First-principles data

| Crystal | Symmetry | System | Method | Remark | Result | experiment |
|---|---|---|---|---|---|---|
| Nb5O12 | C2, monoclinic | - | MACE-MPA-0 (machine-learned potential) | doubtful: it relaxed to a cell whose proportions differ from the given one's by over 8% | shear modulus (Hill average) 18.50 GPa; Young's modulus (Hill average) 44.27 GPa | - |
| NbMoN2 | P-3m1, trigonal | - | WC | - | density of states within about 0.2 eV of the Fermi level 0.391 states/eV per atom; mean Fermi velocity 6.130 10⁵ m/s | - |
| NbRu2Ir | Fm-3m, cubic | - | PW91 | - | formation energy 0.14 eV/atom | - |
| MoPI | P-6m2, hexagonal | - | PBE+D3(BJ) | - | density of states within about 0.2 eV of the Fermi level 0.711 states/eV per atom | - |
| CoPd3Ni2 | Amm2, orthorhombic | (001) in-plane biaxial strain of +2% | PBE | - | density of states within about 0.2 eV of the Fermi level 1.553 states/eV per atom; spin polarisation near the Fermi level -80.45 %; largest spin moment on one atom 2.046 μB; energy relative to the unstrained cell 8.259 meV/atom; mean in-plane stress, positive in tension 4.756 GPa | - |
| Mg5Zn2O7 | C2/m | - | optB86b-vdW | doubtful: it includes the strain energy of another functional's geometry | formation energy -2.56 eV/atom | - |
| Si3H | - | sheet | LDA | - | lowest optical phonon at the zone centre (negative if imaginary) 67.86 cm⁻¹ | - |
| LaZnSbS | P4/nmm | -3% biaxial strain in the (100) plane | r²SCAN | - | lattice constant c 9.273 Å; density 5.930 g/cm³; mean distance to the nearest neighbour 2.749 Å; shortest distance from S to its first shell of neighbours 2.793 Å; longest distance from S to its first shell of neighbours 2.813 Å; strain normal to the (100) plane 4.020 % | - |
| HfNiSi | F-43m, cubic | - | PET-OMat-S (machine-learned potential) | - | bulk modulus 160 GPa | - |
| face-centered cubic platinum | - | under 3 GPa pressure | PBEsol | - | density of states within about 0.2 eV of the Fermi level 1.755 states/eV per atom; mean Fermi velocity 4.380 10⁵ m/s | - |
| disilicon dinitride oxide (Si2N2O) | Cmc2_1, orthorhombic | (001) in-plane biaxial strain of -1.5% | PBEsol | - | static dielectric constant 6.2 | Si2N2O (Cmc21): static permittivity = 6.1 (ceramic, sintered with lithium oxide additive) |
| Ni7Al2Si2 | P-6m2, hexagonal | - | PET-OMat-S (machine-learned potential) | - | bulk modulus 171 GPa | - |